DFT results

rev-vdW-DF2 predicts that the band of the symmetric C-H stretch of CH3 bonded to C (one mode per cell) at the reacting site after the step Si-H* + Hf(NEtMe)4 → Si-NEtMe* + HfH(NEtMe)3 on 2×1-reconstructed (100) face of silicon with one hydrogen atom chemisorbed on every dimer atom (A_cell = 1.2 nm²) (remark: the product may have lower forms) has a harmonic wavenumber of 2940 cm-1. PBEsol at r2SCAN's lattice predicts that a defect pair of substitutional nitrogen on the oxygen site and substitutional nitrogen on the oxygen site (N_O–N_O) in monoclinic zirconium dioxide (charge +3, at a 3-fold site of O, C1 symmetry, local vibrational mode: the only one, mainly a stretch of N-N) (remark: its lab check passed, but had no case like this) has a harmonic wavenumber of 1848 cm-1. r2SCAN+rVV10 gives a loss peak (mostly the symmetric N-H stretch of weakly hydrogen-bonded NH2 bonded to Si) in the infrared difference spectrum (after less before, reacting groups only, field normal to the surface, 20 cm-1 line width) of the step N-H* + SiMe3(NMe2) → N-SiMe3* + HNMe2 on low-cristobalite SiO2(101) (NH2 coverage: 4.9 nm⁻²) (A_cell = 1.6 nm²) (remark: such values missed their lab check in r2SCAN+rVV10; one of several forms of this termination; the product may have lower forms) a harmonic wavenumber of 3460 cm-1. r2SCAN+rVV10 predicts that the band of the in-plane vibration of H bonded to three Co (the 4th highest in wavenumber of 4 such; 6 modes per cell) on Co(0001), with a full layer of H in fcc hollows (0.8 nm² cell) (remark: such values missed their lab check in r2SCAN+rVV10) has a harmonic wavenumber (intensity-weighted mean) of 927 cm-1 and a harmonic wavenumber with D in place of H of 656 cm-1. HSE06 at r2SCAN's lattice gives a defect pair of substitutional yttrium on the aluminum site and substitutional carbon on the aluminum site (Y_Al–C_Al) in sapphire (aluminum oxide) (charge +1, C1 symmetry, local vibrational mode: the 2nd highest of 3) (remark: its lab check passed, but had no case like this) a harmonic wavenumber of 1454 cm-1. rev-vdW-DF2 predicts that the band of the antisymmetric Ru-O stretch of O bonded to three Ru (4 modes per cell) at the reacting site after the step O2 → O* + O* (O2 dissociates at its O-O bond) on pristine Ru(0001) slab (A_cell = 1.0 nm²) (remark: such values missed their lab check in r2SCAN+rVV10; the product may have lower forms) has a harmonic wavenumber (intensity-weighted mean) of 411 cm-1. r2SCAN+rVV10 gives the band of the rock of SiH3 bonded to Si (2 modes per cell) at the reacting site after the step Si2H6(g) → Si2H5* + H* (at the two atoms of one dimer (bare Si and bare Si)) on clean Si0.25Ge0.75(001)-2×1 (A_cell = 2.5 nm²) (remark: the product may have lower forms) a harmonic wavenumber (intensity-weighted mean) of 511 cm-1 and a harmonic wavenumber with D in place of H of 406 cm-1. PBEsol at r2SCAN's lattice predicts that substitutional carbon on the oxygen site (C_O) in monoclinic hafnia (P21/c) (charge +3, at a 3-fold site of O, C1 symmetry, local vibrational mode: the 2nd highest of 2, an asymmetric O-C-O stretch) (remark: its lab check passed, but had no case like this) has a harmonic wavenumber of 949 cm-1. r2SCAN meta-GGA predicts that a defect pair of a missing nitrogen atom and substitutional boron on the silicon site (v_N–B_Si) in β-silicon nitride (P63/m) (charge 0, Cs symmetry, local vibrational mode: the only one, mainly a stretch of N-B) (remark: may lie within the host's longitudinal optical band) has a harmonic wavenumber of 1171 cm-1, a harmonic wavenumber (¹⁰B in place of ¹¹B at the defect's B) of 1201 cm-1 and a harmonic wavenumber (¹⁵N in place of ¹⁴N at an N 1.47 Å from the defect's B) of 1161 cm-1. r2SCAN meta-GGA predicts that a defect pair of hydrogen in an interstitial position and a missing oxygen atom (H_i–v_O) in sinoite (disilicon dinitride oxide) (charge +1, Cs symmetry, local vibrational mode: the 2nd highest of 2, a bend or wag of H across its bonds to Si and Si, in a phonon gap) (remark: its lab check passed, but had no case like this; the H fills the vacancy) has a harmonic wavenumber of 854 cm-1. r2SCAN meta-GGA gives a defect pair of substitutional fluorine on the carbon site and antisite carbon on the silicon sublattice (F_C–C_Si) in 4H-silicon carbide (P63mc) (4H polytype, charge +3, Cs symmetry, local vibrational mode: the 2nd highest of 2) (remark: may lie within the host's longitudinal optical band) a harmonic wavenumber of 1011 cm-1 and a harmonic wavenumber (¹³C in place of ¹²C at the defect's C) of 992 cm-1. rev-vdW-DF2 gives the band of the bend of GaH bonded to three N (9 modes per cell) on GaN(0001), with H on three in four of the top Ga atoms (1.0 nm² cell) (remark: the slab has an unscreened polarization field) a harmonic wavenumber (intensity-weighted mean) of 532 cm-1.